[optB88-vdW] RbMnAs (rubidium manganese arsenide) in P4/nmm, neutral Mn_As defect, 24-atom supercell, elemental reference states (remark: doubtful: it includes the strain energy of another functional's geometry): formation energy E_f = 4.2 eV
[DFT (PBEsol)] MgY3Pd4 in P4/mmm, neutral Pd-on-Mg antisite, 32-atom cell, from the pure elements: formation energy E_f = 0.4 eV
[MS-PBEl] Ba5Bi2P (barium bismuth phosphide) in P-1, neutral V_Bi defect, 32-atom supercell, elemental reference states (remark: doubtful: it includes the strain energy of another functional's geometry): formation energy E_f = 3.0 eV
[optB86b-vdW] Mg3La3AuIn2 in P31m, neutral La vacancy, 27-atom cell, from the pure elements (remark: doubtful: it includes the strain energy of another functional's geometry): formation energy E_f = 3.0 eV
[PET-MAD-S 1.6 (machine-learned potential)] Pt5NiGe4 (platinum nickel germanide) in Amm2, neutral V_Pt defect (site 1 of 3), 30-atom supercell, elemental reference states: formation energy E_f = 0.9 eV
[DFT (PBEsol)] CaCr2B6 in Immm, neutral Cr vacancy, 27-atom cell, from the pure elements: formation energy E_f = 3.4 eV
[DFT-LDA] Ag3TeS3 in P21/m, neutral S vacancy (site 1 of 3), 28-atom cell, from the pure elements (remark: doubtful: it includes the strain energy of another functional's geometry): formation energy E_f = 1.3 eV
[DFT (PBEsol)] RhAg3Zn4 intermetallic in P4/mmm, neutral Zn_Rh defect, 32-atom supercell, elemental reference states (remark: doubtful): formation energy E_f = 0.9 eV
[r2SCAN meta-GGA] In4Ga2AlAs7 (indium gallium aluminum arsenide) in Cm, neutral V_As defect (site 1 of 7), 42-atom supercell, elemental reference states: formation energy E_f = 2.7 eV
[optB88-vdW] YPt2Cu intermetallic in P4/mmm, neutral H_i defect, 32-atom supercell, elemental reference states (remark: doubtful: it includes the strain energy of another functional's geometry): formation energy E_f = 0.7 eV
[DFT-LDA] CdSeTe7Zn7 in P1, neutral Se_i defect, 32-atom supercell, elemental reference states (remark: doubtful: it includes the strain energy of another functional's geometry): formation energy E_f = 1.4 eV
[DFT (PBEsol)] CsZnAs (cesium zinc arsenide) in P-6m2, neutral V_Zn defect, 36-atom supercell, elemental reference states: formation energy E_f = 1.9 eV
[r2SCAN+rVV10] GeILa in P-3m1, neutral O_i defect, 24-atom supercell, elemental reference states (remark: doubtful: it includes the strain energy of another functional's geometry): formation energy E_f = -4.3 eV
[optB86b-vdW] Ti2Pd2InSb (titanium palladium indium antimonide) in Fdd2, neutral Pd_i defect, 24-atom supercell, elemental reference states (remark: doubtful: it includes the strain energy of another functional's geometry): formation energy E_f = -0.1 eV
[DFT (PBEsol)] Y3Fe2Ge7 (yttrium iron germanide) in P2/m, neutral Fe_i defect, 24-atom supercell, elemental reference states: formation energy E_f = 1.8 eV
[HSE06 hybrid DFT] YNiGa intermetallic in Pnma, neutral V_Y defect, 24-atom supercell, elemental reference states (remark: doubtful: it includes the strain energy of another functional's geometry): formation energy E_f = 3.2 eV
[r2SCAN+SOC] WMo2AlN4 (tungsten molybdenum aluminum nitride) in P3m1, neutral H_i defect, 32-atom supercell, elemental reference states (remark: doubtful: it includes the strain energy of another functional's geometry): formation energy E_f = -0.5 eV
[DFT (PBEsol)] As3Ga3InP in Pmm2, neutral As_In defect, 32-atom supercell, elemental reference states: formation energy E_f = 1.8 eV
[r2SCAN+rVV10] Cs3As in P63cm, neutral Cs vacancy (next to 4 As and 8 Cs), 24-atom cell, Cs-rich: formation energy E_f = 1.0 eV
[BEEF-vdW] Au7CuAl2 intermetallic in I4/mmm, neutral Cu_Al defect, 30-atom supercell, elemental reference states (remark: doubtful: it includes the strain energy of another functional's geometry): formation energy E_f = 1.0 eV
[optB88-vdW] AgAl2Te4 (silver aluminum telluride) in P-42m, neutral Te_i defect, 28-atom supercell, elemental reference states (remark: doubtful: it includes the strain energy of another functional's geometry): formation energy E_f = 0.9 eV
[HSE06 hybrid DFT] magnesium germanium phosphide (MgGeP2) in P-4m2, neutral V_Mg defect, 32-atom supercell, elemental reference states (remark: doubtful: it includes the strain energy of another functional's geometry): formation energy E_f = 3.8 eV
[HSE06 hybrid DFT] NbMo15 in Pm-3m, neutral Mo vacancy (site 4 of 4), 32-atom cell, Nb-rich (remark: doubtful: it includes the strain energy of another functional's geometry): formation energy E_f = 3.7 eV
[optB88-vdW] LaRhPF in P4/nmm, neutral La-on-Rh antisite, 32-atom cell, from the pure elements (remark: doubtful: it includes the strain energy of another functional's geometry): formation energy E_f = 3.1 eV